Simulation summary

crystal  symmetry  case  functional  remark  result
tetragonal Cd4SSeTe2  P-42m  -  HSE06  -  atomic volume 31.1 Å³ per atom
cubic NbGaF6  Fm-3m  -  HSE06  -  enthalpy of formation -2.91 eV per atom
orthorhombic Ga3Sc4N7  Immm  -  PBEsol  doubtful: two programs disagree under PBEsol  minimum optical phonon frequency ω_min at the Γ point (imaginary modes negative) 21.20 1/cm
tetragonal Mn4Fe  I4/m  at 4 GPa  MS-B86bl  -  magnetization M 0.00 μB/atom